Benchmark for Ba7Al4Sb9 (Pmmn)

Density: measured: 5.14 g/cm³ (orthorhombic, calculated from the unit cell, X-ray diffraction) | calculated: r²SCAN+rVV10 5.09 g/cm³